Formula  Space group  Case  Method  Remark  Substitution energy [eV]
Ti4Co4SbAs3  P-43m  Nb substituting for Ti (site 1 of 2), 1 in 8  GGA-PBE  -  1.38
rock-salt YSe  -  substitutional S on the Se site (SSe), 1/16 substitution  GGA-PBE  -  -0.48
diamond-cubic Ge  #227  substitutional P atom (PGe), 1/32 substitution  LDA  doubtful: it includes the strain energy of another functional's geometry  0.69
TiNbInC  P-6m2  B substituting for C, 1 in 8  r²SCAN  doubtful: it includes the strain energy of another functional's geometry  0.81
trigonal Ge2Si  #156  substitutional Ga on the Si site (GaSi) (site 3 of 4), 1/12 substitution  r²SCAN  doubtful: it includes the strain energy of another functional's geometry  0.05
2H-WTe2  -  substitutional S on the Te site (STe), 1/16 substitution  LDA  doubtful: it includes the strain energy of another functional's geometry  -1.40
tetragonal CdAl2S4  #141  substitutional Cl on the S site (ClS), 1/16 substitution  MACE-MPA-0 (machine-learned potential)  -  -0.16
cubic CuS2  #205  substitutional Se on the S site (SeS), 1/16 substitution  PET-OMAD-S (machine-learned potential)  -  0.23
trigonal Ga2AlSb3  #156  substitutional Zn on the Al site (ZnAl), 1/4 substitution  SevenNet-l3i5 (machine-learned potential)  -  0.11
hexagonal MoN  #194  substitutional Nb on the Mo site (NbMo) (site 1 of 2), -0.8% biaxial strain in the (0001) plane, 1/16 doping  r²SCAN  -  -1.76
TlBi2  P6/mmm  Ag substituting for Tl, 1 in 12  GGA-PBE  -  0.54
2H-SiC  -  substitutional Al on the Si site (AlSi), -0.75% biaxial strain in the (0001) plane, 1/18 doping  rSCAN  doubtful: it includes the strain energy of another functional's geometry  1.64
hexagonal NbWSe4  #187  substitutional Mo on the W site (MoW), 1/4 substitution  rVV10  -  -0.42
rhombohedral Cd2Hg2SeTe3  #160  substitutional Sb on the Hg site (SbHg) (next to 4 Te), 1/8 substitution  r²SCAN+D4  doubtful: it includes the strain energy of another functional's geometry  1.51
cubic Hf4CoIr3Sb4  #215  substitutional Te on the Sb site (TeSb), 1/8 substitution  r²SCAN  -  1.43
orthorhombic Pd2Si  #62  substitutional Au on the Pd site (AuPd) (4-fold site), 1/16 substitution  r²SCAN  -  1.39